Calculations on nitrogen-doped 4H-SiC (P6_3mc) containing 1.3×10²¹ cm⁻³ of substitutional N_Si (2.78% of that sublattice) (periodic array of neutral dopants, site beside 4 C (quasi-cubic), at the undoped r2SCAN lattice, site symmetry m, no spin-orbit coupling) with LAK on r²SCAN geometries (remark: not checked against measurements; another form is close in energy, and other methods may prefer it; the valence band edge is ill-defined) yield a calculated ⟨E⟩ − E_v of the majority-spin impurity band in the bandgap of 1.05 eV, a calculated onset of the in-gap majority-spin impurity band (VBM set to zero) of 0.76 eV, a calculated majority-spin in-gap impurity band maximum above the valence band edge of 1.25 eV, an electron occupancy of the in-gap impurity band in the majority-spin channel of 100 %, a N contribution to the majority-spin impurity band in the band gap of 35 % and a combined contribution of the sites adjacent to the N dopant to the spin-majority defect band in the gap of 33 %. With HSE06 on r²SCAN+rVV10 geometries, we obtain for Br-substituted 2H-MoSe₂ (P63/mmc, 6.25% of the Se sublattice, 2.0×10²¹ dopants/cm³) (bulk layered crystal, periodic array of neutral dopants, at the undoped r2SCAN+rVV10 lattice, no spin-orbit coupling) (remark: not checked against measurements; its carriers are neither clearly free nor bound) a calculated ⟨E⟩ − E_v of the majority-spin impurity band in the bandgap of 1.06 eV, a calculated onset of the in-gap majority-spin impurity band (VBM set to zero) of 0.60 eV, a calculated majority-spin in-gap impurity band maximum above the valence band edge of 1.65 eV, an electron occupancy of the in-gap impurity band in the majority-spin channel of 89 %, a Br contribution to the majority-spin impurity band in the band gap of 6 % and a combined contribution of the sites adjacent to the Br dopant to the spin-majority defect band in the gap of 80 %. With r2SCAN meta-GGA, we obtain for cubic SiC (3C, F-43m) doped with 4.5×10²⁰ cm⁻³ Ga (0.926% of the C sites) (periodic array of neutral dopants, at the undoped r2SCAN lattice, no spin-orbit coupling) (remark: not checked against measurements) a calculated ⟨E⟩ − E_v of the majority-spin impurity band in the bandgap of 0.80 eV, a calculated onset of the in-gap majority-spin impurity band (VBM set to zero) of 0.73 eV, a calculated majority-spin in-gap impurity band maximum above the valence band edge of 0.86 eV, an electron occupancy of the in-gap impurity band in the majority-spin channel of 100 %, a Ga contribution to the majority-spin impurity band in the band gap of 29 % and a combined contribution of the sites adjacent to the Ga dopant to the spin-majority defect band in the gap of 23 %. Calculations on heavily molybdenum-doped In₂O₃ (Ia-3) with 6.25% indium-site substitution (1.9×10²¹ cm⁻³) (periodic array of neutral dopants, site beside 6 O, at the undoped r2SCAN lattice, site symmetry -3, no spin-orbit coupling) with TASK on r²SCAN geometries (remark: not checked against measurements; another form is close in energy, and other methods may prefer it) yield a calculated ⟨E⟩ − E_v of the majority-spin impurity band in the bandgap of 2.50 eV, a calculated onset of the in-gap majority-spin impurity band (VBM set to zero) of 2.48 eV, a calculated majority-spin in-gap impurity band maximum above the valence band edge of 2.52 eV, an electron occupancy of the in-gap impurity band in the majority-spin channel of 100 %, a Mo contribution to the majority-spin impurity band in the band gap of 78 % and a combined contribution of the sites adjacent to the Mo dopant to the spin-majority defect band in the gap of 11 %. With TASK on r²SCAN geometries, we obtain for Ti-doped β-Ga₂O₃ (C2/m, 4.17% of Ga sites substituted, 1.6×10²¹ cm⁻³) (periodic array of neutral dopants, site beside 6 O, at the undoped r2SCAN lattice, site symmetry m, no spin-orbit coupling) (remark: not checked against measurements) a calculated ⟨E⟩ − E_v of the majority-spin impurity band in the bandgap of 3.94 eV, a calculated onset of the in-gap majority-spin impurity band (VBM set to zero) of 3.91 eV, a calculated majority-spin in-gap impurity band maximum above the valence band edge of 3.96 eV, an electron occupancy of the in-gap impurity band in the majority-spin channel of 100 %, a Ti contribution to the majority-spin impurity band in the band gap of 89 % and a combined contribution of the sites adjacent to the Ti dopant to the spin-majority defect band in the gap of 5 %. Calculations on tungsten-doped SnO₂ (P42/mnm) with [W_Sn] = 8.6×10²⁰ cm⁻³ (3.12% of that sublattice) (periodic array of neutral dopants, at the undoped r2SCAN lattice, no spin-orbit coupling) with r2SCAN meta-GGA (remark: not checked against measurements) yield a calculated ⟨E⟩ − E_v of the majority-spin impurity band in the bandgap of 1.57 eV, a calculated onset of the in-gap majority-spin impurity band (VBM set to zero) of 1.55 eV, a calculated majority-spin in-gap impurity band maximum above the valence band edge of 1.59 eV, an electron occupancy of the in-gap impurity band in the majority-spin channel of 100 %, a W contribution to the majority-spin impurity band in the band gap of 70 % and a combined contribution of the sites adjacent to the W dopant to the spin-majority defect band in the gap of 8 %. Calculations on SnO2 (P42/mnm) with Mo on 3.12% of the Sn sites (8.6×10²⁰ cm⁻³) (periodic array of neutral dopants, at the undoped r2SCAN lattice, no spin-orbit coupling) with r2SCAN meta-GGA (remark: not checked against measurements; dopant states pin the Fermi level, so the carrier count is an estimate) yield a calculated ⟨E⟩ − E_v of the majority-spin impurity band in the bandgap of 1.27 eV, a calculated onset of the in-gap majority-spin impurity band (VBM set to zero) of 1.26 eV, a calculated majority-spin in-gap impurity band maximum above the valence band edge of 1.27 eV, an electron occupancy of the in-gap impurity band in the majority-spin channel of 100 %, a Mo contribution to the majority-spin impurity band in the band gap of 76 % and a combined contribution of the sites adjacent to the Mo dopant to the spin-majority defect band in the gap of 8 %. With TASK on r²SCAN geometries, we obtain for B-doped 4H-SiC (P6₃mc, 1.56% of C sites substituted, 7.6×10²⁰ cm⁻³) (periodic array of neutral dopants, site beside 4 Si (quasi-cubic), at the undoped r2SCAN lattice, site symmetry 3m, no spin-orbit coupling) (remark: not checked against measurements; another form is close in energy, and other methods may prefer it; its carriers are neither clearly free nor bound; the valence band edge is ill-defined) a calculated ⟨E⟩ − E_v of the majority-spin impurity band in the bandgap of 0.07 eV, a calculated onset of the in-gap majority-spin impurity band (VBM set to zero) of -0.04 eV, a calculated majority-spin in-gap impurity band maximum above the valence band edge of 0.21 eV, an electron occupancy of the in-gap impurity band in the majority-spin channel of 78 %, a B contribution to the majority-spin impurity band in the band gap of 14 % and a combined contribution of the sites adjacent to the B dopant to the spin-majority defect band in the gap of 13 %.